Computed values

At the r²SCAN level, H interstitial near the HfO$_2$–Si(001) interface (7.9 Å into the Si from interface 2, the lower (001) face of Si against HfO2, bonded to 2 Si at charge +1, bonded to 1 Si at charge -1) (remark: one site in one model; its depth differs with its charge; the same calculation in HSE06 missed its lab check) shows a Hubbard U of the defect level, U_eff, with q = 0 as the middle charge state of 0.00 eV.
At the harmonic transition-state theory on RPBE//rev-vdW-DF2 level, AlH$_2$Cl* → AlHCl* + H* on Mo(110) shows a log10 of the forward rate constant in s⁻¹ at 200 °C of 12.6, a log10 of the forward rate constant in s⁻¹ at 300 °C of 12.6, a log10 of the forward rate constant in s⁻¹ at 400 °C of 12.6, a log10 of the backward rate constant in site⁻¹ s⁻¹ at 300 °C and unit coverages of 10.0 and a log10 of the reaction probability per gas-surface collision at 300 °C of 0.0.
At the r2SCAN with HSE06 band edges level, a cerium-for-gallium substitution in monoclinic Ga$_2$O$_3$ (at the 4i position with 6 O nearest neighbours, average bond length 2.00 Å, with elemental reservoirs) (remark: not checked against measurements) shows a defect formation energy at mid-gap of -3.54 eV and a lowest-formation-energy charge state at midgap of 1 e.
According to ωB97M-V/SMD//B3LYP-D4, the fourth transition state in the aqueous oxidation of the In-P bond of In(OH)2(H2O)-PH2 (a cluster model of InP) by H2O2 (3 further explicit waters, etchant at 1 mol/L, multistep oxidation; at this point: In-O forms) has a Wiberg bond index of the In–P bond to the leaving group of 0.73, an intrinsic atomic orbital partial charge on the central indium atom of 1.36 e, a net atomic charge of the leaving P from IAO population analysis of 0.90 e and a Wiberg index for the partially formed In-O bond of 0.08.
According to scalar-relativistic r2SCAN, the Ti + Pd system (two neutral atoms in free space) (sign convention: + for a positive Pd end, state: lowest found) has a dipole moment with the atoms 2 Å apart of -2.35 D.
According to ωB97M-V//r2SCAN+rVV10 with a CCSD(T) cluster correction, the reaction O-H* + SiMe2(tBu)(NMe2) → O-SiMe2(tBu)* + HNMe2 (SiMe2(tBu)(NMe2) = (tert-butyl)(dimethylamino)dimethylsilane) on SiOCH, modeled as methylated amorphous SiO$_2$ with 2.8 Si-CH$_3$ and 1.4 OH per nm² (supercell area of 1.45 nm²) (remark: r2SCAN+rVV10 missed its lab check on barriers; one patch of a glass that a learned potential made; the slab may have a lower form) has an apparent barrier (transition state vs. separated reactants) of -0.33 eV.
At the r2SCAN ΔSCF level, a Ga atom (with a share of the trapped electrons; neighbours O at 1.84, 1.89 and 2.03 Å; nearest metal Ga at 2.57 Å; 1.54 Å from the defect) at an O vacancy (charge 0; the missing O was bonded to 3 Ga; nearest metals Ga at 1.4 Å, Ga at 1.5 Å, Ga at 2.3 Å, Ga at 2.7 Å and Ga at 3.4 Å) in a-InGaO (In:Ga = 1:5) (remark: not checked against measurements; a learned potential made the glass; includes a lasting rearrangement of the glass) shows an E$_B$(Ga 2p) − ⟨E$_B$(Ga 2p, defect-free film)⟩ of -0.14 eV.
According to RPBE//rev-vdW-DF2, the reaction Ir(acac)(CO)2* + H* → Ir(CO)2* + Hacac* on Ir(211) (Hacac: acetylacetone (enol), acac: acetylacetonate) has an activation energy relative to the separately adsorbed reactants of 1.91 eV.
According to r²SCAN, an O atom (bonded to 1 In, 1 Ga and 2 Zn; to 1 In, 1 Ga and 1 Zn without the defect; 3.73 Å from the defect) at an O vacancy holding two H (charge 0; as two H on metals; the missing O was bonded to 2 In, 1 Ga and 1 Zn; nearest metals Ga at 1.7 Å, Zn at 2.0 Å, In at 2.2 Å, In at 2.6 Å and Zn at 3.3 Å) in a-InGaZnO$_4$ cooled at a rate of 3 × 10¹² K/s (remark: such values missed their lab check; a learned potential made the glass) has a ¹⁷O C_Q of -2.42 MHz and an electric-field-gradient (EFG) asymmetry η of 0.51.
According to rev-vdW-DF2, B2 ScAl (Pm$\bar{3}$m) (remark: not checked against measurements) has a harmonic formation free energy at 200 °C of -0.456 eV atom⁻¹, a harmonic formation free energy at 300 °C of -0.452 eV atom⁻¹ and a harmonic formation free energy at 400 °C of -0.449 eV atom⁻¹.
According to scalar-relativistic r2SCAN, the Pd + Cs system (two neutral atoms in free space) (sign convention: + for a positive Cs end, state: lowest found) has a dipole moment with the atoms 2.4 Å apart of 6.61 D.
According to r²SCAN, a molybdenum self-interstitial in Mo$_3$Si (Pm$\bar{3}$n) (remark: this method missed its lab check on diffusion in compounds; its lowest form is Mo on Si's site plus Si interstitial) has an E$_{mig}$ of 0.78 eV, a diffusion activation energy Q, E$_f$ + E$_m$, stoichiometric composition at 300 °C of 8.47 eV and a migration barrier E$_m$ (reference: lowest metastable intermediate on the minimum-energy path) of 0.59 eV.
According to LAK on r2SCAN geometries, an O atom (bonded to 1 In and 2 Ga; 3.48 Å from the defect) at interstitial H (charge +1; as a hydroxyl; nearest metals In at 2.6 Å, In at 2.7 Å, Ga at 2.8 Å, In at 2.8 Å and Ga at 2.9 Å) in a-InGaO (In:Ga = 1:1) (remark: such values missed their lab check; a learned potential made the glass) has a ¹⁷O C_Q of 5.70 MHz.
At the harmonic transition-state theory on optB88-vdW//rev-vdW-DF2 level, cyclo[CCCHCHCH](ads) → CCHCHCHC(ads) on Ru(10$\bar{1}$1) (remark: the same calculation in rev-vdW-DF2 missed its lab check on barriers; no saddle, as the path falls straight to the products) shows a log10 of the forward rate constant in s⁻¹ at 200 °C of 6.9, a log10 of the forward rate constant in s⁻¹ at 300 °C of 8.2, a log10 of the forward rate constant in s⁻¹ at 400 °C of 9.1 and a log10 of the reverse rate coefficient in s⁻¹ at 300 °C of -0.2.
At the HSE06 ΔSCF on r2SCAN+rVV10 geometries level, a surface Al atom (bonded to F and 3 O, and to 2 F of the adsorbate; 3.4 Å below the adsorbate-free surface's top heavy atom) beside intact adsorbed SiF4 on amorphous Al$_2$O$_3$ with 7.2 F atoms/nm² (adsorption density 0.90 nm⁻²) (remark: its lab check passed, but had no case like this; one small patch, and a learned potential made the glass; the surface is metastable, as it has a lower form; its calibration, in a metal, may not carry over; at best metastable, as a reacted form is lower; a bond of the surface opens) shows an Al 2p3/2 binding energy (referenced to the vacuum level of the adsorbate-free surface, calibrated to one measured line) of 81.82 eV.
At the B2GP-PLYP-D3(BJ)//ωB97X-D3(BJ) level, the gas-phase dissociative ionization e⁻ + Rh(PMe3) → Rh + PMe3⁺ + 2 e⁻ (remark: not checked against measurements; a ground state's spin is unsure; an atom's spin-orbit lowering may be too small) shows a 0 K thermochemical threshold energy of 10.11 eV.
At the HSE06 level, tetragonal (P42/nmc) ZrO2 with Ce on 12.5% of the cation sites (stress-free, one quasi-random Zr28Ce4O64 cell) (remark: not checked against measurements) shows a computed E$_g$ (counting any defect levels) of 4.24 eV.
At the ωB97M-V/C-PCM//B3LYP-D4 level, the HF-facilitated splitting of the Si–N linkage of Si(NH$_2$)$_2$(OH)-NHSiH$_3$ (a molecular model of silicon nitride) by water in aqueous media (3 additional explicit water molecules, 1 M etchant, associative mechanism) (remark: this method missed its lab check; the change with temperature is unreliable; probably overstates the barrier, as another protonated group would leave first; ωB97M-V's Si-N barriers are far below those from measured etch rates) shows a log₁₀(k$_{TST}$/s⁻¹) per bond (80 °C, [etchant] = 1 M) of 4.0.
According to PBEsol, the band of the Si-P stretch of PH2 bonded to Si (mixed with the motion of the slab's own bonds; one mode per cell) at the reacting site after the step PH3(g) → PH2* + H* (at the two atoms of one dimer (bare Si and bare Ge)) on clean Si(001)-2×1 (2.4 nm² cell) (remark: not checked against measurements; the product may have lower forms; rough, from few k-points) has an IR intensity per cell summed over both in-plane directions of 17 km/mol.
At the transition-state theory on optB88-vdW//r2SCAN+rVV10 level, the reaction O-[C3H9Si]* + MoCl5 → O-MoCl4* + [C3H9Si]Cl at a full inhibitor layer of (dimethylamino)trimethylsilane (bound by SiMe3(NMe2) + H* → SiC3H9* + C2H7N; 2.0 per nm²) on β-Si$_3$N$_4$(0001) with surface group densities of 6.0 nm⁻² (OH) and 6.0 nm⁻² (NH) (surface cell area 1.50 nm², p = 10 Pa) (remark: not checked against measurements; from a constrained structure, not a true saddle; the separated products may be too high; the slab has a lower form; with estimated vibrations) shows a log₁₀ of the net reaction rate per surface site (s⁻¹) at 250 °C, side reactions ignored of -15.4, a log₁₀ of the net reaction rate per surface site (s⁻¹) at 400 °C, side reactions ignored of -12.1 and a log₁₀ of the net reaction rate per surface site (s⁻¹) at 550 °C, side reactions ignored of -10.0.
According to transition-state theory on optB88-vdW//r2SCAN+rVV10, tetrakis(dimethylamido)hafnium adsorbed on a full inhibitor layer of CF3COOH (bound by CF3COOH → C2OF3* + O* + ½ H2; 3.4 per nm²) on W(110) (clean surface) (supercell area of 1.48 nm²) (remark: not checked against measurements; the adsorbed precursor is ionized, so this holds only at about one per cell; with estimated vibrations) has an Arrhenius desorption activation energy of the intact molecule at 250 °C of 1.37 eV, a lg(k$_{des}$/s⁻¹), molecular desorption, T = 150 °C of 2.7, a lg(k$_{des}$/s⁻¹), molecular desorption, T = 250 °C of 5.9 and a lg(k$_{des}$/s⁻¹), molecular desorption, T = 350 °C of 8.0.
At the transition-state theory on HSE06-D3(BJ)//r2SCAN+rVV10 level, the reaction Cl* + H* → HCl(g) (recombinative desorption) at neighbouring atoms of two dimers in one row (Si-Cl and Si-H) on otherwise hydrogen-terminated silicon (001)-(2×1) with one tin atom just below the adsorption site (surface supercell of 2.36 nm²) (remark: r2SCAN+rVV10 missed its lab check on barriers; a lower path may exist; the products lie above the transition state) shows a log10[k(400 °C)/s⁻¹] of -7.7, a log10[k(600 °C)/s⁻¹] of -2.7, a log10[k(800 °C)/s⁻¹] of 0.4 and a log10[k(1000 °C)/s⁻¹] of 2.6.
According to LDA, Ba-doped polar orthorhombic HfO$_2$ (Pca2₁) with Ba on 3.12% of cation sites and charge-compensating vacancies on 1.56% of O sites ((001)-oriented film at -3% biaxial strain, single Hf$_{31}$BaO$_{63}$ special quasirandom structure) (remark: not checked against measurements) has a computed E$_g$ (counting any defect levels) of 3.99 eV.
At the r2SCAN+rVV10 level, a bilayer of WSSe (S-W-Se from the bottom) on WSSe (Se-W-S from the bottom) in AbA BaB stacking (stacking written from the bottom layer up, anion sites capitalized) (remark: not checked against measurements) shows a zone-center VBM energy with the top-side vacuum level set to zero of -4.778 eV, a layer-resolved VBM weight (layer 1, numbered bottom to top) of 50 %, a layer-resolved VBM weight (layer 2, numbered bottom to top) of 50 %, a conduction band edge at K with respect to the vacuum level above the slab of -3.464 eV, a layer 1 contribution to the CBM (layers counted from the bottom) of 50 % and a layer 2 contribution to the CBM (layers counted from the bottom) of 50 %.
According to HSE06 on r2SCAN geometries, an In atom (neighbours O at 2.08, 2.11, 2.12, 2.13 and 2.19 Å; nearest metal Ga at 3.07 Å; 4.79 Å from the defect) at an O vacancy (charge +1; the missing O was bonded to 2 In and 1 Ga; nearest metals Ga at 1.6 Å, In at 2.0 Å, Zn at 3.2 Å, Zn at 3.3 Å and In at 3.3 Å) in amorphous indium gallium zinc oxide with an atomic ratio of In:Ga:Zn = 5:1:6 (remark: not checked against measurements; a learned potential made the glass; this method's Ga and In couplings were 30 to 70% too small in two measured radicals; the isotropic part lacks core polarization; this form is never the stable one in HSE06) has an isotropic ¹¹⁵In HFCC of 23.1 MHz, a smallest-magnitude eigenvalue of the In-115 hyperfine matrix of 20.6 MHz, a principal hyperfine parameter A$_{ii}$ of ¹¹⁵In (second largest in magnitude) of 20.9 MHz and a ¹¹⁵In hyperfine coupling tensor principal component (largest in magnitude) of 27.8 MHz.
At the HSE06 level, Li7Pb2 (P-3m1) (r2SCAN structure) shows a Sharvin conductance per unit area through the (0001) plane of 0.216 ×10¹⁵ S/m², a Sharvin conductance per unit area through the (10$\bar{1}$0) plane of 0.346 ×10¹⁵ S/m², a Sharvin conductance per unit area through the (11$\bar{2}$0) plane of 0.342 ×10¹⁵ S/m² and a Sharvin conductance per unit area through the (10$\bar{1}$1) plane of 0.328 ×10¹⁵ S/m².
According to r2SCAN+rVV10, HfO$_2$ with the monoclinic P21/c structure, B acceptors on 6.25% of the cation sublattice, O-site vacancies (1.56%) providing charge compensation (no applied stress, one SQS realization with cell contents Hf$_{30}$B$_2$O$_{63}$) has a monoclinic angle β of 99.3 ° and a volume per cation of 34.25 Å³.
According to HSE06 (relaxed in HSE06) + transition-state theory with r2SCAN prefactors, oxygen vacancy in amorphous mixed In–Ga oxide, metal ratio In:Ga = 2:1 (remark: a learned potential made the glass; not checked against measurements) has a sample-to-sample spread (σ) of the diffusion activation energy E$_a$, q = +2, over 100–400 °C of 0.16 eV.
According to RPBE//r2SCAN+rVV10, the etch step CHF3(g) → CHF2 (on 1 O and 2 Sr) + F (on 4 Sr and 1 Ti) (CHF3 breaking its C-F bond) on clean tetragonal SrTiO$_3$(001) with SrO as the outermost layer (cell area 1.21 nm²) (remark: not checked against measurements) has a product energy with respect to the separated reactants of -2.73 eV.
According to B2GP-PLYP-D3(BJ)//ωB97X-D3(BJ), the gas-phase dissociative electron attachment e⁻ + SiCl(NMe2) → SiCl + NMe2⁻ (remark: not checked against measurements) has a 0 K thermochemical threshold energy of 3.59 eV.
According to r²SCAN, hafnium vacancy migration in Hf (P6$_3$/mmc) (native-atom diffusion, not impurity diffusion) has a relaxation volume in the lowest-energy state of -8.2 Å³ and a relaxation volume at the saddle point of -9.7 Å³.
At the PBE0-D3(BJ)//ωB97X-D3(BJ) level, the gas-phase dissociative electron attachment e⁻ + Ni(CO)3(thf) → Ni(CO)3⁻ + THF (thf: tetrahydrofuran) (remark: not checked against measurements) shows a 0 K thermochemical threshold energy of -0.83 eV.